Computed values

LAK on r2SCAN geometries predicts that the metal atom (of those within 4 Å) whose 1s level changes most at interstitial H (charge +1) in amorphous In-Zn oxide (In:Zn = 1:3) (remark: such values missed their lab check; a learned potential made the glass; some sites include a lasting rearrangement of the glass) has a size of the quadrupole coupling C_Q of ⁶⁷Zn (mean over 15 sites where that is Zn) of 25.2 MHz, a size of the quadrupole coupling C_Q of ⁶⁷Zn (lowest of 15 sites where that is Zn) of 7.8 MHz, a size of the quadrupole coupling C_Q of ⁶⁷Zn (highest of 15 sites where that is Zn) of 42.9 MHz and a scatter (1σ) of the size of the quadrupole coupling C_Q of ⁶⁷Zn (over 15 sites where that is Zn) of 11.1 MHz. LAK on r2SCAN geometries gives a metal with a share of the trapped electrons at an O vacancy (charge 0) in a-InGaZnO (In:Ga:Zn = 1:1:2) (remark: such values missed their lab check; a learned potential made the glass; some sites may ionize in a larger cell; most sites include a lasting rearrangement of the glass) a size of the quadrupole coupling C_Q of ⁶⁷Zn (mean over 5 sites where that is Zn) of 22.3 MHz, a size of the quadrupole coupling C_Q of ⁶⁷Zn (lowest of 5 sites where that is Zn) of 9.2 MHz, a size of the quadrupole coupling C_Q of ⁶⁷Zn (highest of 5 sites where that is Zn) of 40.1 MHz and a scatter (1σ) of the size of the quadrupole coupling C_Q of ⁶⁷Zn (over 5 sites where that is Zn) of 15.3 MHz. LAK on r2SCAN geometries predicts that the metal atom (of those within 4 Å) whose 1s level changes most at interstitial H (charge +1) in InGaZnO4 with an amorphous structure (remark: such values missed their lab check; a learned potential made the glass; some sites aren't minima in HSE06; some sites include a lasting rearrangement of the glass) has a size of the quadrupole coupling C_Q of ⁶⁷Zn (mean over 25 sites where that is Zn) of 23.5 MHz, a size of the quadrupole coupling C_Q of ⁶⁷Zn (lowest of 25 sites where that is Zn) of 8.9 MHz, a size of the quadrupole coupling C_Q of ⁶⁷Zn (highest of 25 sites where that is Zn) of 43.6 MHz, a scatter (1σ) of the size of the quadrupole coupling C_Q of ⁶⁷Zn (over 25 sites where that is Zn) of 8.2 MHz, a size of the quadrupole coupling C_Q of ⁶⁷Zn (mean over the 16 sites where it's bonded to 4 O) of 26.6 MHz and a size of the quadrupole coupling C_Q of ⁶⁷Zn (mean over the 8 sites where it's bonded to 5 O) of 15.9 MHz. LAK on r2SCAN geometries gives the nearest metal to an H on metal at an O vacancy holding one H (charge -1; with two electrons trapped on metals) in amorphous In-Ga-Zn oxide (In:Ga:Zn = 3:1:1) (remark: such values missed their lab check; a learned potential made the glass; most sites may ionize in a larger cell; most sites are probably less stable than at charge +1) a size of the quadrupole coupling C_Q of ⁶⁷Zn (mean over 5 sites where that is Zn) of 19.4 MHz, a size of the quadrupole coupling C_Q of ⁶⁷Zn (lowest of 5 sites where that is Zn) of 15.8 MHz, a size of the quadrupole coupling C_Q of ⁶⁷Zn (highest of 5 sites where that is Zn) of 24.3 MHz and a scatter (1σ) of the size of the quadrupole coupling C_Q of ⁶⁷Zn (over 5 sites where that is Zn) of 3.3 MHz. LAK on r2SCAN geometries predicts that the metal atom (of those within 4 Å) whose 1s level changes most at an O vacancy (charge +2) in a-InGaZnO (In:Ga:Zn = 2:1:3) (remark: such values missed their lab check; a learned potential made the glass; some sites include a lasting rearrangement of the glass) has a size of the quadrupole coupling C_Q of ⁶⁷Zn (mean over 4 sites where that is Zn) of 36.1 MHz, a size of the quadrupole coupling C_Q of ⁶⁷Zn (lowest of 4 sites where that is Zn) of 17.5 MHz, a size of the quadrupole coupling C_Q of ⁶⁷Zn (highest of 4 sites where that is Zn) of 56.7 MHz and a scatter (1σ) of the size of the quadrupole coupling C_Q of ⁶⁷Zn (over 4 sites where that is Zn) of 16.0 MHz. r²SCAN gives the nearest metal to an H on metal at interstitial H (charge -1) in amorphous Ga-Zn-O with Ga:Zn = 1:5 (remark: such values missed their lab check; a learned potential made the glass; some sites include a lasting rearrangement of the glass; most sites probably have a lower form) a size of the quadrupole coupling C_Q of ⁶⁷Zn (mean over 7 sites where that is Zn) of 20.3 MHz, a size of the quadrupole coupling C_Q of ⁶⁷Zn (lowest of 7 sites where that is Zn) of 10.1 MHz, a size of the quadrupole coupling C_Q of ⁶⁷Zn (highest of 7 sites where that is Zn) of 34.0 MHz and a scatter (1σ) of the size of the quadrupole coupling C_Q of ⁶⁷Zn (over 7 sites where that is Zn) of 7.5 MHz. r²SCAN gives a metal with a share of the trapped electrons at an O vacancy holding one H (charge -1; with two electrons trapped on metals) in amorphous Ga-Zn oxide (Ga:Zn = 1:1) (remark: such values missed their lab check; a learned potential made the glass; most sites are probably less stable than at charge +1) a size of the quadrupole coupling C_Q of ⁶⁷Zn (mean over 4 sites where that is Zn) of 30.1 MHz, a size of the quadrupole coupling C_Q of ⁶⁷Zn (lowest of 4 sites where that is Zn) of 20.4 MHz, a size of the quadrupole coupling C_Q of ⁶⁷Zn (highest of 4 sites where that is Zn) of 46.0 MHz, a scatter (1σ) of the size of the quadrupole coupling C_Q of ⁶⁷Zn (over 4 sites where that is Zn) of 12.1 MHz, a size of the quadrupole coupling C_Q of ⁷¹Ga (mean over 8 sites where that is Ga) of 23.7 MHz and a size of the quadrupole coupling C_Q of ⁷¹Ga (lowest of 8 sites where that is Ga) of 15.7 MHz. LAK on r2SCAN geometries gives the metal atom (of those within 4 Å) whose 1s level changes most at an O vacancy (charge +2) in amorphous In-Zn-O with In:Zn = 1:5 (remark: such values missed their lab check; a learned potential made the glass; some sites include a lasting rearrangement of the glass) a size of the quadrupole coupling C_Q of ⁶⁷Zn (mean over 7 sites where that is Zn) of 41.3 MHz, a size of the quadrupole coupling C_Q of ⁶⁷Zn (lowest of 7 sites where that is Zn) of 12.2 MHz, a size of the quadrupole coupling C_Q of ⁶⁷Zn (highest of 7 sites where that is Zn) of 59.7 MHz and a scatter (1σ) of the size of the quadrupole coupling C_Q of ⁶⁷Zn (over 7 sites where that is Zn) of 20.0 MHz. HSE06 on r2SCAN geometries gives the nearest metal to an H on metal at an O vacancy holding one H (charge +1) in a-InGaZnO (In:Ga:Zn = 5:1:6) (remark: such values missed their lab check; a learned potential made the glass; some sites include a lasting rearrangement of the glass) a size of the quadrupole coupling C_Q of ⁶⁷Zn (mean over 4 sites where that is Zn) of 17.4 MHz, a size of the quadrupole coupling C_Q of ⁶⁷Zn (lowest of 4 sites where that is Zn) of 13.0 MHz, a size of the quadrupole coupling C_Q of ⁶⁷Zn (highest of 4 sites where that is Zn) of 21.3 MHz and a scatter (1σ) of the size of the quadrupole coupling C_Q of ⁶⁷Zn (over 4 sites where that is Zn) of 3.4 MHz. HSE06 on r2SCAN geometries gives a metal with a share of the trapped electrons at an O vacancy (charge 0) in a-InGaZnO (In:Ga:Zn = 2:1:1) (remark: such values missed their lab check; a learned potential made the glass; some sites may ionize in a larger cell) a size of the quadrupole coupling C_Q of ⁶⁷Zn (mean over 5 sites where that is Zn) of 24.5 MHz, a size of the quadrupole coupling C_Q of ⁶⁷Zn (lowest of 5 sites where that is Zn) of 16.1 MHz, a size of the quadrupole coupling C_Q of ⁶⁷Zn (highest of 5 sites where that is Zn) of 45.9 MHz, a scatter (1σ) of the size of the quadrupole coupling C_Q of ⁶⁷Zn (over 5 sites where that is Zn) of 12.5 MHz, a size of the quadrupole coupling C_Q of ⁷¹Ga (mean over 16 sites where that is Ga) of 19.3 MHz and a size of the quadrupole coupling C_Q of ⁷¹Ga (lowest of 16 sites where that is Ga) of 12.0 MHz. r²SCAN gives a metal with a share of the trapped electrons at interstitial H (charge -1; with two electrons trapped on metals) in a-InGaZnO (In:Ga:Zn = 4:2:3) (remark: such values missed their lab check; a learned potential made the glass; most sites may ionize in a larger cell; some sites include a lasting rearrangement of the glass; most sites are probably less stable than at charge +1) a size of the quadrupole coupling C_Q of ⁶⁷Zn (mean over 5 sites where that is Zn) of 18.5 MHz, a size of the quadrupole coupling C_Q of ⁶⁷Zn (lowest of 5 sites where that is Zn) of 9.2 MHz, a size of the quadrupole coupling C_Q of ⁶⁷Zn (highest of 5 sites where that is Zn) of 29.0 MHz and a scatter (1σ) of the size of the quadrupole coupling C_Q of ⁶⁷Zn (over 5 sites where that is Zn) of 7.5 MHz. HSE06 on r2SCAN geometries gives the metal atom (of those within 4 Å) whose 1s level changes most at interstitial H (charge +1) in a-InGaZnO (In:Ga:Zn = 3:1:2) (remark: such values missed their lab check; a learned potential made the glass; some sites include a lasting rearrangement of the glass) a size of the quadrupole coupling C_Q of ⁶⁷Zn (mean over 6 sites where that is Zn) of 25.1 MHz, a size of the quadrupole coupling C_Q of ⁶⁷Zn (lowest of 6 sites where that is Zn) of 20.7 MHz, a size of the quadrupole coupling C_Q of ⁶⁷Zn (highest of 6 sites where that is Zn) of 27.8 MHz and a scatter (1σ) of the size of the quadrupole coupling C_Q of ⁶⁷Zn (over 6 sites where that is Zn) of 3.4 MHz. HSE06 on r2SCAN geometries gives the metal atom (of those within 4 Å) whose 1s level changes most at interstitial H (charge +1) in amorphous In-Zn-O with In:Zn = 1:1 (remark: such values missed their lab check; a learned potential made the glass; some sites aren't minima in HSE06; some sites include a lasting rearrangement of the glass) a size of the quadrupole coupling C_Q of ⁶⁷Zn (mean over 7 sites where that is Zn) of 29.0 MHz, a size of the quadrupole coupling C_Q of ⁶⁷Zn (lowest of 7 sites where that is Zn) of 14.2 MHz, a size of the quadrupole coupling C_Q of ⁶⁷Zn (highest of 7 sites where that is Zn) of 52.9 MHz and a scatter (1σ) of the size of the quadrupole coupling C_Q of ⁶⁷Zn (over 7 sites where that is Zn) of 13.1 MHz. HSE06 on r2SCAN geometries gives a metal with a share of the trapped electrons at an O vacancy holding one H (charge -1; with two electrons trapped on metals) in amorphous Ga-Zn-O with Ga:Zn = 1:2 (remark: such values missed their lab check; a learned potential made the glass; some sites may ionize in a larger cell; some sites include a lasting rearrangement of the glass; most sites are probably less stable than at charge +1) a size of the quadrupole coupling C_Q of ⁶⁷Zn (mean over 6 sites where that is Zn) of 24.2 MHz, a size of the quadrupole coupling C_Q of ⁶⁷Zn (lowest of 6 sites where that is Zn) of 14.0 MHz, a size of the quadrupole coupling C_Q of ⁶⁷Zn (highest of 6 sites where that is Zn) of 44.8 MHz and a scatter (1σ) of the size of the quadrupole coupling C_Q of ⁶⁷Zn (over 6 sites where that is Zn) of 10.9 MHz. r²SCAN predicts that the nearest metal to an H on metal at an O vacancy holding one H (charge -1; with two electrons trapped on metals) in a-InGaZnO (In:Ga:Zn = 1:3:6) (remark: such values missed their lab check; a learned potential made the glass; some sites may ionize in a larger cell; some sites include a lasting rearrangement of the glass; most sites are probably less stable than at charge +1) has a size of the quadrupole coupling C_Q of ⁶⁷Zn (mean over 4 sites where that is Zn) of 16.9 MHz, a size of the quadrupole coupling C_Q of ⁶⁷Zn (lowest of 4 sites where that is Zn) of 13.8 MHz, a size of the quadrupole coupling C_Q of ⁶⁷Zn (highest of 4 sites where that is Zn) of 18.5 MHz and a scatter (1σ) of the size of the quadrupole coupling C_Q of ⁶⁷Zn (over 4 sites where that is Zn) of 2.1 MHz. r²SCAN gives the nearest metal to an H on metal at interstitial H (charge -1) in amorphous In-Zn-O with In:Zn = 2:1 (remark: such values missed their lab check; a learned potential made the glass; most sites probably have a lower form) a size of the quadrupole coupling C_Q of ⁶⁷Zn (mean over 4 sites where that is Zn) of 19.7 MHz, a size of the quadrupole coupling C_Q of ⁶⁷Zn (lowest of 4 sites where that is Zn) of 16.5 MHz, a size of the quadrupole coupling C_Q of ⁶⁷Zn (highest of 4 sites where that is Zn) of 22.6 MHz and a scatter (1σ) of the size of the quadrupole coupling C_Q of ⁶⁷Zn (over 4 sites where that is Zn) of 2.5 MHz. LAK on r2SCAN geometries predicts that the metal atom (of those within 4 Å) whose 1s level changes most at an O vacancy (charge +2) in amorphous In-Ga-Zn oxide (In:Ga:Zn = 5:1:3) (remark: such values missed their lab check; a learned potential made the glass; most sites include a lasting rearrangement of the glass) has a size of the quadrupole coupling C_Q of ⁶⁷Zn (mean over 6 sites where that is Zn) of 46.2 MHz, a size of the quadrupole coupling C_Q of ⁶⁷Zn (lowest of 6 sites where that is Zn) of 18.7 MHz, a size of the quadrupole coupling C_Q of ⁶⁷Zn (highest of 6 sites where that is Zn) of 57.2 MHz and a scatter (1σ) of the size of the quadrupole coupling C_Q of ⁶⁷Zn (over 6 sites where that is Zn) of 14.1 MHz. LAK on r2SCAN geometries gives the nearest metal to an H on metal at interstitial H (charge -1) in a-InGaZnO (In:Ga:Zn = 2:2:1) (remark: such values missed their lab check; a learned potential made the glass; some sites include a lasting rearrangement of the glass; most sites probably have a lower form) a size of the quadrupole coupling C_Q of ⁶⁷Zn (mean over 7 sites where that is Zn) of 22.3 MHz, a size of the quadrupole coupling C_Q of ⁶⁷Zn (lowest of 7 sites where that is Zn) of 10.7 MHz, a size of the quadrupole coupling C_Q of ⁶⁷Zn (highest of 7 sites where that is Zn) of 54.8 MHz, a scatter (1σ) of the size of the quadrupole coupling C_Q of ⁶⁷Zn (over 7 sites where that is Zn) of 15.3 MHz, a size of the quadrupole coupling C_Q of ⁷¹Ga (mean over 10 sites where that is Ga) of 18.3 MHz and a size of the quadrupole coupling C_Q of ⁷¹Ga (lowest of 10 sites where that is Ga) of 10.8 MHz. LAK on r2SCAN geometries gives the metal atom (of those within 4 Å) whose 1s level changes most at interstitial H (charge +1) in a-InGaZnO (In:Ga:Zn = 1:1:4) (remark: such values missed their lab check; a learned potential made the glass; some sites include a lasting rearrangement of the glass) a size of the quadrupole coupling C_Q of ⁶⁷Zn (mean over 8 sites where that is Zn) of 24.5 MHz, a size of the quadrupole coupling C_Q of ⁶⁷Zn (lowest of 8 sites where that is Zn) of 7.3 MHz, a size of the quadrupole coupling C_Q of ⁶⁷Zn (highest of 8 sites where that is Zn) of 57.8 MHz and a scatter (1σ) of the size of the quadrupole coupling C_Q of ⁶⁷Zn (over 8 sites where that is Zn) of 15.4 MHz. r²SCAN predicts that the metal atom (of those within 4 Å) whose 1s level changes most at interstitial H (charge +1) in amorphous In-Zn-O with In:Zn = 1:2 (remark: such values missed their lab check; a learned potential made the glass; some sites aren't minima in HSE06; some sites include a lasting rearrangement of the glass) has a size of the quadrupole coupling C_Q of ⁶⁷Zn (mean over 4 sites where that is Zn) of 23.4 MHz, a size of the quadrupole coupling C_Q of ⁶⁷Zn (lowest of 4 sites where that is Zn) of 16.4 MHz, a size of the quadrupole coupling C_Q of ⁶⁷Zn (highest of 4 sites where that is Zn) of 33.0 MHz and a scatter (1σ) of the size of the quadrupole coupling C_Q of ⁶⁷Zn (over 4 sites where that is Zn) of 7.6 MHz. HSE06 on r2SCAN geometries gives the nearest metal to an H on metal at an O vacancy holding one H (charge -1; with two electrons trapped on metals) in a-InGaZnO (In:Ga:Zn = 1:3:2) (remark: such values missed their lab check; a learned potential made the glass; some sites may ionize in a larger cell; some sites aren't minima in HSE06; some sites include a lasting rearrangement of the glass; most sites are probably less stable than at charge +1) a size of the quadrupole coupling C_Q of ⁶⁷Zn (mean over 6 sites where that is Zn) of 26.6 MHz, a size of the quadrupole coupling C_Q of ⁶⁷Zn (lowest of 6 sites where that is Zn) of 11.5 MHz, a size of the quadrupole coupling C_Q of ⁶⁷Zn (highest of 6 sites where that is Zn) of 40.5 MHz and a scatter (1σ) of the size of the quadrupole coupling C_Q of ⁶⁷Zn (over 6 sites where that is Zn) of 10.0 MHz. LAK on r2SCAN geometries gives the nearest metal to an H on metal at interstitial H (charge -1) in a-InGaZnO (In:Ga:Zn = 2:1:2) (remark: such values missed their lab check; a learned potential made the glass; some sites include a lasting rearrangement of the glass; most sites probably have a lower form) a size of the quadrupole coupling C_Q of ⁶⁷Zn (mean over 9 sites where that is Zn) of 19.8 MHz, a size of the quadrupole coupling C_Q of ⁶⁷Zn (lowest of 9 sites where that is Zn) of 10.0 MHz, a size of the quadrupole coupling C_Q of ⁶⁷Zn (highest of 9 sites where that is Zn) of 38.1 MHz and a scatter (1σ) of the size of the quadrupole coupling C_Q of ⁶⁷Zn (over 9 sites where that is Zn) of 7.7 MHz. HSE06 on r2SCAN geometries gives the metal atom (of those within 4 Å) whose 1s level changes most at interstitial H (charge +1) in a-InGaZnO (In:Ga:Zn = 10:1:1) (remark: such values missed their lab check; a learned potential made the glass) a size of the quadrupole coupling C_Q of ⁶⁷Zn (mean over 5 sites where that is Zn) of 23.5 MHz, a size of the quadrupole coupling C_Q of ⁶⁷Zn (lowest of 5 sites where that is Zn) of 13.1 MHz, a size of the quadrupole coupling C_Q of ⁶⁷Zn (highest of 5 sites where that is Zn) of 36.4 MHz and a scatter (1σ) of the size of the quadrupole coupling C_Q of ⁶⁷Zn (over 5 sites where that is Zn) of 9.2 MHz.